Computed values

When the (11-20) surface of InAl4N2P3 (R3m) (3.6 Å film) is calculated with r2SCAN, the electron affinity is 3.5 eV.
We ran LDA on a two-dimensional crystal of Ga$_5$InSSe$_5$ (Cm, No. 8) (1 monolayer) (remark: doubtful) and found that its electron affinity is 4.1 eV.
We ran HSE06 on a (101)-oriented Al$_2$BaTe$_4$ surface (P4/nbm, No. 125) (film thickness 5.2 Å) and found that its electron affinity is 2.8 eV.
We ran vdW-DF2 on a (110)-oriented CdS$_2$Zn surface (Pna2$_1$, No. 33) (film thickness 10.3 Å) and found that its electron affinity is 4.8 eV.
We ran PBEsol on the (11-20) surface of BaCaS2 (P63/mmc) (4.2 Å film) and found that its electron affinity is 1.6 eV.
We ran HSE06 on the (100) surface of Li2EuGeS4 (I-42m) (6.5 Å film) and found that its electron affinity is 3.6 eV.
When the (010) surface of Si (P21/m) (11.5 Å film, hydrogen-capped) is calculated with HISS, the electron affinity is 3.1 eV.
When a sheet of InSbTe3 (Pnma) (1 layer) is calculated with rVV10, the electron affinity is 4.3 eV.